ordered Hg0.25Zn0.75S0.5Se0.5 (Pm)
functional: Stillinger-Weber (force field)
lowest q = 0 optical phonon frequency ν_opt (minus sign if imaginary): 64.50 cm-1

La2PtAl3 intermetallic (R-3m)
functional: r²SCAN-L
DOS within ~0.2 eV of EF: 0.529 states/eV per atom

cobalt boride Co2B (I4/mcm), at 8 GPa
functional: PBEsol+DMFT
calculated electronic band gap: 0.0 eV
experiment: Co2B (I4/mcm) at ambient pressure: band gap 0 eV (a metal, no gap)

Zn2SnSe2S2 (C2)
functional: M06-SX
volume: 24 Å³ per atom